Task: estimate the PBEsol + spin-orbit coupling result for tetragonal Ir$_{4}$PSi (P4/mmm).
Answer: rms Fermi velocity √⟨v_F²⟩ 0.68 ×10⁶ m/s, Allen–Dynes logarithmically averaged phonon energy 17 meV, root-mean-square phonon energy ħω_2 weighted by electron–phonon coupling 23 meV, λ⟨ω²⟩ 210 meV², phonon energy at which the cumulative electron-phonon coupling λ(ω) reaches half its total 17 meV and high-energy cut-off of the phonon spectrum 51 meV

Q: What does r2SCAN give for orthorhombic CaNiSi$_{2}$ (Cmcm)?
A: The rms Fermi velocity √⟨v_F²⟩ is 0.65 ×10⁶ m/s, the Allen–Dynes logarithmically averaged phonon energy is 20 meV, the root-mean-square phonon energy ħω_2 weighted by electron–phonon coupling is 25 meV, the λ⟨ω²⟩ is 270 meV², the phonon energy at which the cumulative electron-phonon coupling λ(ω) reaches half its total is 20 meV and the high-energy cut-off of the phonon spectrum is 53 meV.

Task: estimate the r2SCAN result for MgRu6P4 (P-6m2).
Answer: rms Fermi velocity √⟨v_F²⟩ 0.39 ×10⁶ m/s, Allen–Dynes logarithmically averaged phonon energy 16 meV, root-mean-square phonon energy ħω_2 weighted by electron–phonon coupling 22 meV, λ⟨ω²⟩ 210 meV², phonon energy at which the cumulative electron-phonon coupling λ(ω) reaches half its total 17 meV and high-energy cut-off of the phonon spectrum 54 meV

Q: What does r2SCAN give for B2 GaRu?
A: The rms Fermi velocity √⟨v_F²⟩ is 0.58 ×10⁶ m/s, the Allen–Dynes logarithmically averaged phonon energy is 15 meV, the root-mean-square phonon energy ħω_2 weighted by electron–phonon coupling is 16 meV, the λ⟨ω²⟩ is 130 meV², the phonon energy at which the cumulative electron-phonon coupling λ(ω) reaches half its total is 15 meV and the high-energy cut-off of the phonon spectrum is 32 meV.

Q: What does r2SCAN give for L12 Rh$_{3}$Zr?
A: The rms Fermi velocity √⟨v_F²⟩ is 0.51 ×10⁶ m/s, the Allen–Dynes logarithmically averaged phonon energy is 19 meV, the root-mean-square phonon energy ħω_2 weighted by electron–phonon coupling is 20 meV, the λ⟨ω²⟩ is 160 meV², the phonon energy at which the cumulative electron-phonon coupling λ(ω) reaches half its total is 19 meV and the high-energy cut-off of the phonon spectrum is 29 meV.

Q: What does r2SCAN give for orthorhombic Ag$_{2}$GaInSr (Imm2)?
A: The rms Fermi velocity √⟨v_F²⟩ is 0.81 ×10⁶ m/s, the Allen–Dynes logarithmically averaged phonon energy is 8.0 meV, the root-mean-square phonon energy ħω_2 weighted by electron–phonon coupling is 11 meV, the λ⟨ω²⟩ is 50 meV², the phonon energy at which the cumulative electron-phonon coupling λ(ω) reaches half its total is 7.8 meV and the high-energy cut-off of the phonon spectrum is 24 meV.

Task: estimate the r2SCAN result for orthorhombic C$_{2}$Cl$_{5}$Pr$_{4}$ (Immm).
Answer: rms Fermi velocity √⟨v_F²⟩ 0.41 ×10⁶ m/s, Allen–Dynes logarithmically averaged phonon energy 10 meV, root-mean-square phonon energy ħω_2 weighted by electron–phonon coupling 25 meV, λ⟨ω²⟩ 270 meV², phonon energy at which the cumulative electron-phonon coupling λ(ω) reaches half its total 7.5 meV and high-energy cut-off of the phonon spectrum 150 meV

Q: What does r2SCAN give for cubic S$_{8}$Sc$_{6}$Y (Fm$\bar{3}$m)?
A: The rms Fermi velocity √⟨v_F²⟩ is 0.62 ×10⁶ m/s, the Allen–Dynes logarithmically averaged phonon energy is 20 meV, the root-mean-square phonon energy ħω_2 weighted by electron–phonon coupling is 23 meV, the λ⟨ω²⟩ is 230 meV², the phonon energy at which the cumulative electron-phonon coupling λ(ω) reaches half its total is 19 meV and the high-energy cut-off of the phonon spectrum is 39 meV.

Q: What does r2SCAN give for Y5RuCu4 (P4/mmm)?
A: The rms Fermi velocity √⟨v_F²⟩ is 0.49 ×10⁶ m/s, the Allen–Dynes logarithmically averaged phonon energy is 11 meV, the root-mean-square phonon energy ħω_2 weighted by electron–phonon coupling is 13 meV, the λ⟨ω²⟩ is 74 meV², the phonon energy at which the cumulative electron-phonon coupling λ(ω) reaches half its total is 11 meV and the high-energy cut-off of the phonon spectrum is 25 meV.

Task: estimate the PBEsol + spin-orbit coupling result for tetragonal Hg$_{2}$In$_{2}$Sr (I4/mmm).
Answer: rms Fermi velocity √⟨v_F²⟩ 0.87 ×10⁶ m/s, Allen–Dynes logarithmically averaged phonon energy 6.5 meV, root-mean-square phonon energy ħω_2 weighted by electron–phonon coupling 8.8 meV, λ⟨ω²⟩ 38 meV², phonon energy at which the cumulative electron-phonon coupling λ(ω) reaches half its total 6.0 meV and high-energy cut-off of the phonon spectrum 19 meV

Q: What does r2SCAN give for orthorhombic AuInNb$_{4}$ (Cmmm)?
A: The rms Fermi velocity √⟨v_F²⟩ is 0.56 ×10⁶ m/s, the Allen–Dynes logarithmically averaged phonon energy is 17 meV, the root-mean-square phonon energy ħω_2 weighted by electron–phonon coupling is 19 meV, the λ⟨ω²⟩ is 170 meV², the phonon energy at which the cumulative electron-phonon coupling λ(ω) reaches half its total is 19 meV and the high-energy cut-off of the phonon spectrum is 30 meV.

Task: estimate the r2SCAN result for CsCl-type NiSi.
Answer: rms Fermi velocity √⟨v_F²⟩ 0.83 ×10⁶ m/s, Allen–Dynes logarithmically averaged phonon energy 13 meV, root-mean-square phonon energy ħω_2 weighted by electron–phonon coupling 18 meV, λ⟨ω²⟩ 160 meV², phonon energy at which the cumulative electron-phonon coupling λ(ω) reaches half its total 13 meV and high-energy cut-off of the phonon spectrum 47 meV

Task: estimate the r2SCAN result for tetragonal Dy$_{2}$InPd$_{2}$ (P4/mbm).
Answer: rms Fermi velocity √⟨v_F²⟩ 0.50 ×10⁶ m/s, Allen–Dynes logarithmically averaged phonon energy 9.4 meV, root-mean-square phonon energy ħω_2 weighted by electron–phonon coupling 11 meV, λ⟨ω²⟩ 45 meV², phonon energy at which the cumulative electron-phonon coupling λ(ω) reaches half its total 9.9 meV and high-energy cut-off of the phonon spectrum 20 meV

Q: What does PBEsol + spin-orbit coupling give for tetragonal Au$_{2}$Si$_{2}$Sr (I4/mmm)?
A: The rms Fermi velocity √⟨v_F²⟩ is 0.84 ×10⁶ m/s, the Allen–Dynes logarithmically averaged phonon energy is 12 meV, the root-mean-square phonon energy ħω_2 weighted by electron–phonon coupling is 20 meV, the λ⟨ω²⟩ is 180 meV², the phonon energy at which the cumulative electron-phonon coupling λ(ω) reaches half its total is 8.1 meV and the high-energy cut-off of the phonon spectrum is 49 meV.

Task: estimate the r2SCAN result for cubic Ga$_{2}$Ni$_{6}$Y$_{3}$ (Im$\bar{3}$m).
Answer: rms Fermi velocity √⟨v_F²⟩ 0.22 ×10⁶ m/s, Allen–Dynes logarithmically averaged phonon energy 16 meV, root-mean-square phonon energy ħω_2 weighted by electron–phonon coupling 17 meV, λ⟨ω²⟩ 120 meV², phonon energy at which the cumulative electron-phonon coupling λ(ω) reaches half its total 15 meV and high-energy cut-off of the phonon spectrum 33 meV

Task: estimate the PBEsol result for orthorhombic Ca$_{4}$P$_{5}$Pd$_{5}$ (Cmcm).
Answer: rms Fermi velocity √⟨v_F²⟩ 0.44 ×10⁶ m/s, Allen–Dynes logarithmically averaged phonon energy 17 meV, root-mean-square phonon energy ħω_2 weighted by electron–phonon coupling 22 meV, λ⟨ω²⟩ 180 meV², phonon energy at which the cumulative electron-phonon coupling λ(ω) reaches half its total 17 meV and high-energy cut-off of the phonon spectrum 52 meV

Q: What does PBEsol + spin-orbit coupling give for Cu3Au-type Ir$_{3}$Ti?
A: The rms Fermi velocity √⟨v_F²⟩ is 0.50 ×10⁶ m/s, the Allen–Dynes logarithmically averaged phonon energy is 18 meV, the root-mean-square phonon energy ħω_2 weighted by electron–phonon coupling is 20 meV, the λ⟨ω²⟩ is 150 meV², the phonon energy at which the cumulative electron-phonon coupling λ(ω) reaches half its total is 19 meV and the high-energy cut-off of the phonon spectrum is 35 meV.

Q: What does PBEsol + spin-orbit coupling give for tetragonal ScSn$_{2}$ (I4$_{1}$/amd)?
A: The rms Fermi velocity √⟨v_F²⟩ is 0.55 ×10⁶ m/s, the Allen–Dynes logarithmically averaged phonon energy is 13 meV, the root-mean-square phonon energy ħω_2 weighted by electron–phonon coupling is 16 meV, the λ⟨ω²⟩ is 110 meV², the phonon energy at which the cumulative electron-phonon coupling λ(ω) reaches half its total is 14 meV and the high-energy cut-off of the phonon spectrum is 28 meV.

Q: What does PBEsol + spin-orbit coupling give for yuanjiangite (AuSn)?
A: The rms Fermi velocity √⟨v_F²⟩ is 1.12 ×10⁶ m/s, the Allen–Dynes logarithmically averaged phonon energy is 6.9 meV, the root-mean-square phonon energy ħω_2 weighted by electron–phonon coupling is 9.1 meV, the λ⟨ω²⟩ is 41 meV², the phonon energy at which the cumulative electron-phonon coupling λ(ω) reaches half its total is 5.9 meV and the high-energy cut-off of the phonon spectrum is 22 meV.

Task: estimate the r2SCAN result for orthorhombic BaZn$_{5}$ (Cmcm).
Answer: rms Fermi velocity √⟨v_F²⟩ 0.57 ×10⁶ m/s, Allen–Dynes logarithmically averaged phonon energy 11 meV, root-mean-square phonon energy ħω_2 weighted by electron–phonon coupling 14 meV, λ⟨ω²⟩ 84 meV², phonon energy at which the cumulative electron-phonon coupling λ(ω) reaches half its total 12 meV and high-energy cut-off of the phonon spectrum 30 meV

Q: What does r2SCAN give for orthorhombic Ga$_{5}$Pd$_{2}$Sr (Immm)?
A: The rms Fermi velocity √⟨v_F²⟩ is 0.87 ×10⁶ m/s, the Allen–Dynes logarithmically averaged phonon energy is 9.3 meV, the root-mean-square phonon energy ħω_2 weighted by electron–phonon coupling is 12 meV, the λ⟨ω²⟩ is 78 meV², the phonon energy at which the cumulative electron-phonon coupling λ(ω) reaches half its total is 8.6 meV and the high-energy cut-off of the phonon spectrum is 36 meV.

Q: What does r2SCAN give for rhombohedral Al$_{7}$Mg$_{6}$ (R$\bar{3}$m)?
A: The rms Fermi velocity √⟨v_F²⟩ is 0.94 ×10⁶ m/s, the Allen–Dynes logarithmically averaged phonon energy is 21 meV, the root-mean-square phonon energy ħω_2 weighted by electron–phonon coupling is 26 meV, the λ⟨ω²⟩ is 260 meV², the phonon energy at which the cumulative electron-phonon coupling λ(ω) reaches half its total is 24 meV and the high-energy cut-off of the phonon spectrum is 51 meV.

Task: estimate the r2SCAN result for tetragonal Ge$_{3}$Nb$_{5}$.
Answer: rms Fermi velocity √⟨v_F²⟩ 0.46 ×10⁶ m/s, Allen–Dynes logarithmically averaged phonon energy 20 meV, root-mean-square phonon energy ħω_2 weighted by electron–phonon coupling 22 meV, λ⟨ω²⟩ 200 meV², phonon energy at which the cumulative electron-phonon coupling λ(ω) reaches half its total 19 meV and high-energy cut-off of the phonon spectrum 40 meV

Q: What does r2SCAN give for hexagonal Au$_{5}$Sr (P6/mmm)?
A: The rms Fermi velocity √⟨v_F²⟩ is 0.97 ×10⁶ m/s, the Allen–Dynes logarithmically averaged phonon energy is 6.0 meV, the root-mean-square phonon energy ħω_2 weighted by electron–phonon coupling is 7.5 meV, the λ⟨ω²⟩ is 28 meV², the phonon energy at which the cumulative electron-phonon coupling λ(ω) reaches half its total is 5.5 meV and the high-energy cut-off of the phonon spectrum is 23 meV.